KTi3F9 (space group C2, monoclinic) was studied in r2SCAN+U, where its atomic volume equals 15.5 Å³/atom. Within DFT (r2SCAN), Zr2TaAg (space group Pmmm, orthorhombic) is found to have an atomic volume of 20.4 Å³/atom. Ca2RuGa3 (space group P63/mmc) was studied in DFT (r2SCAN), where its atomic volume equals 19.2 Å³/atom. Eu3WO6Cl3 (space group P6_3/m, hexagonal) was studied in DFT (r2SCAN), where its atomic volume equals 14.9 Å³/atom. Within r2SCAN+U, Cr2VO6 (space group P4_2/mnm, tetragonal) is found to have an atomic volume of 9.6 Å³/atom. K4SrNp3O12 (space group Im-3m, cubic) was studied in DFT (r2SCAN), where its atomic volume equals 16.1 Å³/atom. Within DFT (r2SCAN), Mg3NiAu4 (space group P4/mmm, tetragonal) is found to have an atomic volume of 16.5 Å³/atom. Within r2SCAN+rVV10, CsCaI2Cl (space group P4/mmm, tetragonal) is found to have an atomic volume of 40.5 Å³/atom. Ca3Ni4Si4 (space group I-43m, cubic) was studied in DFT (r2SCAN), where its atomic volume equals 16.6 Å³/atom. Fr2PtF6 (space group P-3m1, trigonal) was studied in DFT (r2SCAN), where its atomic volume equals 19.9 Å³/atom. Ba8RhPt2Au (space group P2/m) was studied in DFT (r2SCAN), where its atomic volume equals 44.2 Å³/atom. BaIr2Si2 (space group P2_1/c, monoclinic) was studied in DFT (r2SCAN), where its atomic volume equals 20.6 Å³/atom.